## NaMgHBr2 (Pmmm), at 2 GPa
GGA-PBEsol results
distance from hydrogen to the furthest atom in its first coordination sphere: 1.822 angstrom
ΔV/V: -5.417 %

## H2TeO3 (P1)
GGA-PBEsol results
remark: doubtful
distance from hydrogen to the furthest atom in its first coordination sphere: 1.058 angstrom

## Hf2ZrTi3H6 (Pm), [001] axis strained uniaxially by +1.2%
GGA-PBE results
distance from hydrogen to the furthest atom in its first coordination sphere: 2.411 angstrom
average transverse strain: -0.345 %

## BaTiTe2H2 (Pmm2), +2.25% biaxial strain in the (100) plane
GGA-PBE results
distance from hydrogen to the furthest atom in its first coordination sphere: 2.045 angstrom
lattice strain perpendicular to the (100) planes: -1.039 %